{"formula": "ordered Hf0.5Ti0.5N", "sg": "No. 59", "case": "neutral Ti vacancy (V_Ti), 32-atom supercell, elemental reference states", "xc": "DFT (PBEsol)", "formation energy [eV]": 3.29}
{"formula": "ordered Cd0.5Zn0.5O", "sg": "No. 115", "case": "neutral Zn self-interstitial (Zn_i), 32-atom supercell, elemental reference states", "xc": "DFT-LDA", "formation energy [eV]": 1.33}
{"formula": "RuPdSi4", "sg": "R-3m", "case": "neutral Pd vacancy, 24-atom cell, from the pure elements", "xc": "DFT (r2SCAN)", "formation energy [eV]": 1.98}
{"formula": "Mg2ZnO3", "sg": "No. 71", "case": "neutral O vacancy (V_O) (site 2 of 2), 30-atom supercell, elemental reference states", "xc": "DFT (PBE)", "formation energy [eV]": 5.47}